ordered Ga0.4Al0.6N (space group C2/m, #12), (001) surface plane, 9.2 Å film
functional: GGA-PBEsol
valence band maximum below the vacuum level: 4.93 eV

O3SiZn (space group R3m, #160), (11-20) surface plane, 7.8 Å film
functional: r²SCAN
valence band maximum below the vacuum level: 7.32 eV